Simulation summary

Formula & Symmetry & Case & Method & Surface energy per unit area [J m-2] \\
\hline
Bi$_{8}$Ge$_{7}$NbTe$_{20}$ & Cm, monoclinic & (001)-oriented surface & r²SCAN+rVV10 & 0.16 \\
Na$_{6}$Ni$_{3}$MnSb$_{2}$O$_{12}$ & P2, monoclinic & (11$\bar{1}$)-oriented surface & r²SCAN+U & 1.04 \\
Cs3AuSn4 & Pmmn & (100) surface & r²SCAN & 0.24 \\
ZrNb$_{2}$Fe$_{9}$ & P3m1, trigonal & (10$\bar{1}$3)-oriented surface & r²SCAN & 2.49 \\
Pt2B & P63/mmc & (10-10) surface & r²SCAN & 1.21 \\
Dy4Cu3Ga & R-3m & (11-20) surface & r²SCAN & 1.16 \\
ZrNb$_{7}$Ga$_{24}$ & P4/mmm, tetragonal & (112)-oriented surface & r²SCAN & 1.55 \\
ordered W$_{0.4}$Mo$_{0.6}$ & I4/mmm, tetragonal & (118)-oriented surface & r²SCAN & 3.46 \\
Y4ZrN5 & I4/m & (310) surface & r²SCAN+rVV10 & 1.44 \\
Zr4Cu3 & I4/mmm & (107) surface & r²SCAN & 1.70 \\
La$_{2}$Cu$_{2}$Ag & Cmmm, orthorhombic & (010)-oriented surface & r²SCAN & 0.86 \\
LaFe$_{2}$Si$_{2}$ & I4/mmm, tetragonal & (103)-oriented surface & r²SCAN & 1.28 \\